a single Zn adatom at a close-packed step of Ag(100); transition-state theory on RPBE with r2SCAN+rVV10's prefactor (remark: the same calculation in r2SCAN+rVV10 missed its lab check on barriers); k_terrace per path for hopping (T = 25 °C) 1.2e+09 s⁻¹; k_terrace per path for hopping (T = 100 °C) 6.3e+09 s⁻¹; k_terrace per path for hopping (T = 250 °C) 4.1e+10 s⁻¹; k_terrace per path for hopping (T = 400 °C) 1.2e+11 s⁻¹
single Ta adatom at a type-A step edge (square microfacet) of Ir(111); transition-state theory on RPBE with r2SCAN+rVV10's prefactor (remark: the same calculation in r2SCAN+rVV10 missed its lab check on barriers); k_terrace per path for hopping (T = 25 °C) 1300 s⁻¹; k_terrace per path for hopping (T = 100 °C) 94000 s⁻¹; k_terrace per path for hopping (T = 250 °C) 1.3e+07 s⁻¹; k_terrace per path for hopping (T = 400 °C) 2e+08 s⁻¹
a single Rh adatom at a B step (with a triangular microfacet) of Ru(0001); transition-state theory on r2SCAN+rVV10 with PBEsol's prefactor (remark: this method missed its lab check on barriers; the program warned about an electronic state; the slab's magnetism may be an artefact); k_terrace per path for hopping (T = 25 °C) 29000 s⁻¹
a single Os adatom at a B step (with a triangular microfacet) of Os(0001); transition-state theory on RPBE with r2SCAN+rVV10's prefactor (remark: the same calculation in r2SCAN+rVV10 missed its lab check on barriers); k_terrace per path for hopping (T = 25 °C) 0.077 s⁻¹; k_terrace per path for hopping (T = 100 °C) 43 s⁻¹; k_terrace per path for hopping (T = 250 °C) 59000 s⁻¹; k_terrace per path for hopping (T = 400 °C) 3.3e+06 s⁻¹